{"formula": "tetragonal SrBe2N2", "sg": "I4/mcm", "case": "(1 1 4) face", "xc": "DFT-r2SCAN", "surface energy [J/m2]": 1.33}
{"formula": "monoclinic Ta11PtSi24", "sg": "C2", "xc": "DFT-r2SCAN", "formation energy [eV/atom]": -0.40}